Within r2SCAN+rVV10, wurtzite ZnO(0001), hydroxylated at 5.6 bridging OH per nm², with Cl substituted for 3.7 OH per nm² (1.08 nm² supercell) (remark: from a provisional projection; the polar slab has an unscreened field) is found to have an average ICOHP of the Cl-Zn bonds for added Cl coordinated to 2 Zn of -1.37 eV and a mean ICOBI per Cl–Zn bond, added Cl with 2 Zn neighbours of 0.22.